DFT results

GW (G0W0@r2SCAN) gives pyrite-type GeN<sub>2</sub> (-1% [111] uniaxial strain) a theoretical direct gap E<sub>g</sub>,dir of 4.756 eV and a median optical transition energy E<sub>med</sub> of 10.30 eV.
DFT (LDA) predicts that KBaP (space group #216) (+1.2% (110) biaxial strain) has a theoretical direct gap E<sub>g</sub>,dir of 1.839 eV.
B3LYP gives YGe<sub>3</sub>O<sub>6</sub>H<sub>3</sub> (space group #160) a theoretical direct gap E<sub>g</sub>,dir of 3.801 eV.
BLYP predicts that CsRb<sub>2</sub>Ag<sub>3</sub>As<sub>2</sub> (space group #166) ((0001) in-plane biaxial strain of -4.5%, no out-of-plane cell relaxation) has a theoretical direct gap E<sub>g</sub>,dir of 1.226 eV.
GW (G0W0@r2SCAN) predicts that GaBr<sub>2</sub> (gallium(II) bromide) (space group #12) (1.5 GPa) has a theoretical direct gap E<sub>g</sub>,dir of 4.431 eV and a median optical transition energy E<sub>med</sub> of 8.926 eV.
TPSSh predicts that Rb<sub>2</sub>MgHgF<sub>6</sub> (space group #225) has a theoretical direct gap E<sub>g</sub>,dir of 4.330 eV.
HSE06+D3 predicts that C13H6F3I2N (space group P212121) (at 2 GPa) has a theoretical direct gap E<sub>g</sub>,dir of 2.942 eV and a harmonic average of the effective mass of holes over crystal directions of 1.425 m_e.
HSE06+D3 predicts that InSe (indium(II) selenide) (space group #12) (-0.5% (100) biaxial strain) (remark: doubtful: the k-points may have missed a band edge, or a crossing of bands) has a theoretical direct gap E<sub>g</sub>,dir of 2.231 eV. In the lab, unstrained InSe (layered) shows a smallest direct gap of 1.42 eV (optical).